First-principles data

PET-OMat-S (machine-learned potential) gives Cr₃FeCo₄ (Fmm2, orthorhombic) a polycrystalline shear wave velocity of 3.772 km s⁻¹ and a Debye characteristic temperature from elastic data of 567.5 K.
r2SCAN meta-GGA gives ordered Mo₃Sb₀.₅As₀.₅ (Pm-3, cubic) a polycrystalline shear wave velocity of 3.133 km s⁻¹ and a Debye characteristic temperature from elastic data of 416.0 K.
PET-OMat-S (machine-learned potential) gives Mo₂WMn₆Si₃ (C2/m, monoclinic) a polycrystalline shear wave velocity of 3.642 km s⁻¹ and a Debye characteristic temperature from elastic data of 527.0 K.
PET-MAD-S 1.6 (machine-learned potential) predicts that Be₃Zn₃SiGe₅As₁₂ (C2, monoclinic) has a polycrystalline shear wave velocity of 3.034 km s⁻¹ and a Debye characteristic temperature from elastic data of 362.0 K.
MACE-MPA-0 (machine-learned potential) predicts that Hf₅ScMn₂Ru₄ (I4/mmm, tetragonal) has a polycrystalline shear wave velocity of 2.747 km s⁻¹ and a Debye characteristic temperature from elastic data of 356.5 K.
PET-OMat-S (machine-learned potential) gives ordered Ti₅Al₀.₅Ga₀.₅ (C2/m, monoclinic) a polycrystalline shear wave velocity of 2.795 km s⁻¹ and a Debye characteristic temperature from elastic data of 364.6 K.
r2SCAN meta-GGA gives CsKIn₂F₆ (R3, rhombohedral) a polycrystalline shear wave velocity of 1.416 km s⁻¹ and a Debye characteristic temperature from elastic data of 176.5 K.
MACE-MPA-0 (machine-learned potential) gives Sc8C2TeSeS2 (C2/m) a polycrystalline shear wave velocity of 3.248 km s⁻¹ and a Debye characteristic temperature from elastic data of 389.0 K.
DFT (PBEsol) gives CaIrZn₂ (Cmcm, orthorhombic) a polycrystalline shear wave velocity of 1.696 km s⁻¹ and a Debye characteristic temperature from elastic data of 214.6 K.
r2SCAN meta-GGA predicts that Y₂TaNbN₄O₂ (C2, monoclinic) has a polycrystalline shear wave velocity of 3.478 km s⁻¹ and a Debye characteristic temperature from elastic data of 499.6 K.
r2SCAN meta-GGA gives FeIrPt6 (I4/mmm) a polycrystalline shear wave velocity of 2.243 km s⁻¹ and a Debye characteristic temperature from elastic data of 304.9 K.
PET-OMat-S (machine-learned potential) predicts that CoNi5Al9 (R3) has a polycrystalline shear wave velocity of 4.110 km s⁻¹ and a Debye characteristic temperature from elastic data of 566.4 K.
DFT (PBEsol) gives Lu₂S₂Te (Immm, orthorhombic) a polycrystalline shear wave velocity of 2.062 km s⁻¹ and a Debye characteristic temperature from elastic data of 227.2 K.
SevenNet-l3i5 (machine-learned potential) gives Ta₄Nb₄Cr₁₂CoNi₃ (C2/m, monoclinic) a polycrystalline shear wave velocity of 2.543 km s⁻¹ and a Debye characteristic temperature from elastic data of 356.4 K.
EAM (force field) predicts that Fe2Co3Pt3Ni4 (P-1) has a polycrystalline shear wave velocity of 1.996 km s⁻¹ and a Debye characteristic temperature from elastic data of 295.6 K.
PET-MAD-S 1.6 (machine-learned potential) predicts that K₂MgZrSeS₃ (Pm, monoclinic) has a polycrystalline shear wave velocity of 3.047 km s⁻¹ and a Debye characteristic temperature from elastic data of 349.8 K.
DFT (PBEsol) gives Ta2Nb2AsP7 (P1) a polycrystalline shear wave velocity of 3.922 km s⁻¹ and a Debye characteristic temperature from elastic data of 514.5 K.
r2SCAN meta-GGA predicts that Hf2Zr2PtAu3 (I4mm) has a polycrystalline shear wave velocity of 2.129 km s⁻¹ and a Debye characteristic temperature from elastic data of 264.1 K.
MACE-MPA-0 (machine-learned potential) predicts that RuCo₂NiRh₂Al₆ (Pmm2, orthorhombic) has a polycrystalline shear wave velocity of 3.846 km s⁻¹ and a Debye characteristic temperature from elastic data of 545.8 K.
PET-OMat-S+D3(BJ) (machine-learned potential) predicts that Cd₄Hg₂MgZnTe₈ (P1, triclinic) has a polycrystalline shear wave velocity of 1.454 km s⁻¹ and a Debye characteristic temperature from elastic data of 150.8 K.
PET-OMat-S (machine-learned potential) gives TaNb₃C₅ (Cm, monoclinic) a polycrystalline shear wave velocity of 4.409 km s⁻¹ and a Debye characteristic temperature from elastic data of 631.4 K.
PET-OMat-S (machine-learned potential) predicts that Rh2Pt4In5Sn3 (Pm) has a polycrystalline shear wave velocity of 1.598 km s⁻¹ and a Debye characteristic temperature from elastic data of 192.9 K.
DFT (PBEsol) gives TaVP₂O₁₀ (P4mm, tetragonal) a polycrystalline shear wave velocity of 3.506 km s⁻¹ and a Debye characteristic temperature from elastic data of 512.8 K.
MACE-MPA-0 (machine-learned potential) gives Ge2SnSiO8 (P-1) a polycrystalline shear wave velocity of 4.691 km s⁻¹ and a Debye characteristic temperature from elastic data of 721.1 K.